First-principles data

LC-ωPBE-D3(BJ)/SMD//B3LYP-D4 predicts that the aqueous oxidation of the Ge-H bond of GeH3-H by H2O2 with F⁻ (3 further explicit waters, etchant at 1 mol/L, its parts already together, one-step oxidation) (remark: this method missed its lab check; ωB97M-V's barriers for Ge and SiGe are far above those from measured etch rates) has a largest free energy barrier at 25 °C measured from the reactants or any preceding minimum of 186.3 kJ/mol and a log10 k (Eyring, per bond, k in s⁻¹, 25 °C, 1 M preassociated etchant) of -19.8. LC-ωPBE-D3(BJ)/SMD//B3LYP-D4 gives the wet-etch step in which aqueous F⁻ breaks the Si-O bond of the SiO2 cluster model SiF3-OSiH3 (1 M etchant, 4 more waters treated explicitly, associative channel, distinct from the lowest-lying path found) (remark: this method missed its lab check; rough, as a constrained structure stands in for a saddle) a largest free energy barrier at 25 °C measured from the reactants or any preceding minimum of 34.9 kJ/mol. PBE0-D3(BJ)/SMD//B3LYP-D4 gives Si-Si bond oxidation by H2O2 in water (silicon cluster model SiH(SiH3)2-SiH3) (+2 explicit H2O, 1 M etchant, 1-step oxidation, alternative to the lowest route found) (remark: this method missed its lab check) a largest free energy barrier at 25 °C measured from the reactants or any preceding minimum of 122.9 kJ/mol. LC-ωPBE-D3(BJ)/SMD//B3LYP-D4 predicts that the aqueous oxidation of the Ge-Ge bond of Ge(OH)3-GeH3 (a cluster model of germanium) by H2O2 with HCl (3 further explicit waters, etchant at 1 mol/L, its parts already together, multistep oxidation) (remark: this method missed its lab check; a lower path may exist; ωB97M-V's barriers for Ge and SiGe are far above those from measured etch rates) has a largest free energy barrier at 25 °C measured from the reactants or any preceding minimum of 156.7 kJ/mol and a log10 k (Eyring, per bond, k in s⁻¹, 25 °C, 1 M preassociated etchant) of -14.7.